formula	space group	system	theory	result
Sr5SeS4	C2/m, No. 12	Se_S center, site multiplicity 4, Wyckoff letter i, coordinates 0.4, 0, 0.1	r2SCAN+rVV10 with HSE06 band edges	no. of unpaired e⁻ (charge +1) 1; no. of unpaired e⁻ (charge 0) 0.00
GaxB1−xN (x = 0.933)	P6_3mc, No. 186	random-alloy phase	HSE06	calculated band gap 3.39 eV
Y3BiO7	P-1, No. 2	Fe_Bi center, on the 1b lattice site at 0, 0, 0.5	r2SCAN with HSE06 band edges	no. of unpaired e⁻ (charge +1) 4; no. of unpaired e⁻ (charge 0) 3; no. of unpaired e⁻ (charge -1) 4; no. of unpaired e⁻ (charge -3) 4; no. of unpaired e⁻ (charge -4) 5
Bi3(TeO6)(BO3)	P6_3, No. 173	Te_Bi center	r2SCAN with HSE06 band edges	(+/3-) level relative to the valence band maximum 2.80 eV; (+/3-) level's depth below the conduction band minimum 1.23 eV